Simulation summary

ZnO (zinc(II) oxide), hydrogen replacing oxygen (H_O), defect charge +1, conc. 1E20 cm-3, w/o free-carrier scattering, directional avg.; r2SCAN + T-matrix and Boltzmann transport (remark: this method missed its lab check on dopants that give free carriers; rough, as an atom is too loosely held to be harmonic); lattice thermal conductivity κL at 300 K in the mass-only approximation for defect scattering 47.7 W/mK
a-HfO2 (6.7 OH/nm²), inhibitor layer of pyridine (bound by pyridine → pyridine*), in-plane cell area 1.19 nm², areal density of 0.8 molecules/nm²; transition-state theory on r2SCAN+rVV10 (remark: this method missed its lab check on layers' densities and losses; one patch of a glass that a learned potential made; this layer may not form); log10 of the rate coefficient for molecular desorption in s⁻¹ at 150 °C 2.2; log10 of the rate coefficient for molecular desorption in s⁻¹ at 250 °C 5.1; log10 of the rate coefficient for molecular desorption in s⁻¹ at 350 °C 7.0; log10 of the rate coefficient for molecular desorption in s⁻¹ at 450 °C 8.3
AlN(10-10) surface terminated by one NH2 per top-layer Al and one H per top-layer N, reaction N-H* + Sn(NMe2)4 → N-Sn(NMe2)3* + HNMe2 (first ligand exchange), 0.93 nm² slab cell; RPBE//r2SCAN+rVV10 (remark: not checked against measurements); reactant adsorption energy (negative if bound) 0.66 eV; energy of the separated products relative to the separated reactants 0.91 eV; reaction energy from separated reactants to separated products, best site found 0.73 eV; reaction energy from separated reactants to adsorbed products, before desorption 2.29 eV; desorption energy of the gaseous product -1.38 eV
AuAl2 (purple gold) (Fm-3m, #225), chemical (antisite) disorder, degree of long-range order η = 0.74, 1 for perfect order, 0 for a random alloy; GGA-PBEsol; RMS atomic displacement from lattice sites 0.14 angstrom; largest principal strain against the perfect crystal at equal volume (in any cell, uncertain by up to 2 points) 0.7 %